At the r2SCAN+D3(BJ) level, copper replacing gold (9-fold site) in Au₄In₆Rb in P6̄m2 (x_Cu = 25%) shows a density of electronic states g(E) within roughly 0.4 eV on either side of the Fermi level of 0.320 states/eV per atom. According to WC, a substitutional silicon impurity in metallic silver (on 1 of 27 sublattice sites) (remark: doubtful) has a density of electronic states g(E) within roughly 0.4 eV on either side of the Fermi level of 0.266 states/eV per atom. At the DFT-PBEsol level, Al₂CuRu in Cmme shows a density of electronic states g(E) within roughly 0.4 eV on either side of the Fermi level of 0.452 states/eV per atom. At the DFT (LDA) level, FeB-type zirconium monosilicide shows a density of electronic states g(E) within roughly 0.4 eV on either side of the Fermi level of 0.318 states/eV per atom. According to WC, dipotassium hexachlorotungstate in Fm3̄m (remark: doubtful) has a density of electronic states g(E) within roughly 0.4 eV on either side of the Fermi level of 0.749 states/eV per atom. At the DFT (LDA) level, a neutral vacant silicon site (next to 2 Nb, 5 Si and 3 W) in MoNbSi₈W₂ in P2/m (24-atom supercell) shows a density of electronic states g(E) within roughly 0.4 eV on either side of the Fermi level of 0.396 states/eV per atom. According to DFT-PBEsol, a neutral vacant oxygen site (next to 2 Nb) in barium ferroniobate in P4/mmm (30-atom supercell) (remark: not the ground state) has a density of electronic states g(E) within roughly 0.4 eV on either side of the Fermi level of 0.279 states/eV per atom, a spin polarization near E_F of -45.47 %, a total spin moment m_s of the cell of 11.27 μ_B and a highest spin magnetic moment among all atomic sites of 3.153 μ_B. At the DFT (LDA) level, Li4Rh2ZnPb in R3m shows a density of electronic states g(E) within roughly 0.4 eV on either side of the Fermi level of 0.338 states/eV per atom. At the DFT-r2SCAN level, Hf₂N₅Ti₂Zr in R3m shows a density of electronic states g(E) within roughly 0.4 eV on either side of the Fermi level of 0.322 states/eV per atom. At the DFT-PBE level, gold (remark: doubtful: the k-mesh, or the interpolation on it, may be too coarse) shows a density of electronic states g(E) within roughly 0.4 eV on either side of the Fermi level of 0.254 states/eV per atom. According to DFT-r2SCAN, tin replacing titanium in HfN₂Ti in P4/mmm (on 1 of 8 sublattice sites) has a density of electronic states g(E) within roughly 0.4 eV on either side of the Fermi level of 0.368 states/eV per atom. At the BLYP level, copper shows a density of electronic states g(E) within roughly 0.4 eV on either side of the Fermi level of 0.319 states/eV per atom. According to DFT-PBEsol, Bi substituting for Sn (site 1 of 2) in Ag2Cu3NiSn2 in Amm2 (25% Bi) has a density of electronic states g(E) within roughly 0.4 eV on either side of the Fermi level of 0.375 states/eV per atom. At the rSCAN level, AuAg9InSn in P4mm shows a density of electronic states g(E) within roughly 0.4 eV on either side of the Fermi level of 0.279 states/eV per atom. At the DFT (LDA) level, phosphorus replacing sulfur in Mg₆O₄SSe in P3̄m1 (on 1 of 4 sublattice sites) shows a density of electronic states g(E) within roughly 0.4 eV on either side of the Fermi level of 0.089 states/eV per atom. According to DFT-PBEsol, MoNbS₄ in P6̄m2 (remark: doubtful) has a density of electronic states g(E) within roughly 0.4 eV on either side of the Fermi level of 0.362 states/eV per atom. At the vdW-DF level, a neutral Be interstitial in Be2YTaSi2 in P-3m1 (24-atom cell) shows a density of electronic states g(E) within roughly 0.4 eV on either side of the Fermi level of 0.262 states/eV per atom. At the MS2 level, tin replacing germanium in GeNiPdSi in Pmm2 (x_Sn = 25%) shows a density of electronic states g(E) within roughly 0.4 eV on either side of the Fermi level of 0.283 states/eV per atom. According to DFT-PBE, ZrTiC2 in R-3m has a density of electronic states g(E) within roughly 0.4 eV on either side of the Fermi level of 0.169 states/eV per atom. At the r2SCAN+D3(BJ) level, SnPt2Se6 in P-3m1 shows a density of electronic states g(E) within roughly 0.4 eV on either side of the Fermi level of 0.114 states/eV per atom. According to DFT (LDA), tin replacing titanium (site 2 of 2) in HfN₄Ti₃ in R3̄m (on 1 of 12 sublattice sites) has a density of electronic states g(E) within roughly 0.4 eV on either side of the Fermi level of 0.421 states/eV per atom. At the DFT-PBEsol level, As substituting for Sn (site 1 of 2) in Pd3Ag2CuSn2 in Pmm2 (12.5% As) shows a density of electronic states g(E) within roughly 0.4 eV on either side of the Fermi level of 0.395 states/eV per atom. According to DFT-r2SCAN, Ge substituting for C in rock-salt HfC in Fm-3m (1 in 16) has a density of electronic states g(E) within roughly 0.4 eV on either side of the Fermi level of 0.132 states/eV per atom. According to DFT-PBEsol, palladium has a density of electronic states g(E) within roughly 0.4 eV on either side of the Fermi level of 1.757 states/eV per atom.